First-principles data

* gaseous Ag(N2), name: (dinitrogen)silver: binary-encounter-Bethe (BEB) theory on G0W0 levels//ωB97X-D3(BJ) (remark: not checked against measurements) σ_max (total electron-impact ionization) 8.97 Å², electron kinetic energy at the ionisation cross-section peak (E_peak) 82 eV
* gaseous ScCl2I, name: dichloroiodoscandium: binary-encounter-Bethe (BEB) theory on G0W0 levels//ωB97X-D3(BJ) (remark: not checked against measurements) σ_max (total electron-impact ionization) 15.7 Å², electron kinetic energy at the ionisation cross-section peak (E_peak) 62 eV
* gaseous BH(NH2), name: amidohydridoboron: binary-encounter-Bethe (BEB) theory on Hartree-Fock orbitals with an ωB97M-V threshold (remark: this method missed its lab check) σ_max (total electron-impact ionization) 5.01 Å²
* gaseous MgCpH, name: (cyclopentadienyl)hydridomagnesium: binary-encounter-Bethe (BEB) theory on G0W0 levels//ωB97X-D3(BJ) (remark: this method missed its lab check) σ_max (total electron-impact ionization) 15.0 Å²
* gaseous MgCp(SiMe3), name: (cyclopentadienyl)(trimethylsilyl)magnesium: binary-encounter-Bethe (BEB) theory on Hartree-Fock orbitals with an ωB97M-V threshold (remark: this method missed its lab check) σ_max (total electron-impact ionization) 26.1 Å²
* gaseous SiF3(OMe), name: trifluoro(methoxy)silane: binary-encounter-Bethe (BEB) theory on G0W0 levels//ωB97X-D3(BJ) (remark: this method missed its lab check) σ_max (total electron-impact ionization) 9.75 Å²
* gaseous Ir(PF3)2, name: bis(trifluorophosphine)iridium: binary-encounter-Bethe (BEB) theory on G0W0 levels//ωB97X-D3(BJ) (remark: not checked against measurements) σ_max (total electron-impact ionization) 19.1 Å², electron kinetic energy at the ionisation cross-section peak (E_peak) 93 eV
* gaseous AlCl2(OPh), name: dichloro(phenoxo)aluminium: binary-encounter-Bethe (BEB) theory on Hartree-Fock orbitals with an ωB97M-V threshold (remark: this method missed its lab check) σ_max (total electron-impact ionization) 21.5 Å²
* gaseous PbH3, name: lead trihydride: binary-encounter-Bethe (BEB) theory on Hartree-Fock orbitals with an ωB97M-V threshold (remark: this method missed its lab check; too low, as an outer core shell is left out) σ_max (total electron-impact ionization) 5.94 Å²
* gaseous MgFCl, name: chlorofluoromagnesium: binary-encounter-Bethe (BEB) theory on Hartree-Fock orbitals with an ωB97M-V threshold (remark: this method missed its lab check) σ_max (total electron-impact ionization) 6.44 Å²
* gaseous TiCp(OMe), name: (cyclopentadienyl)(methoxo)titanium: binary-encounter-Bethe (BEB) theory on G0W0 levels//ωB97X-D3(BJ) (remark: not checked against measurements) σ_max (total electron-impact ionization) 21.7 Å², electron kinetic energy at the ionisation cross-section peak (E_peak) 74 eV
* gaseous AlMe2(iPr), name: isopropyldimethylaluminium: binary-encounter-Bethe (BEB) theory on G0W0 levels//ωB97X-D3(BJ) (remark: this method missed its lab check) σ_max (total electron-impact ionization) 19.2 Å²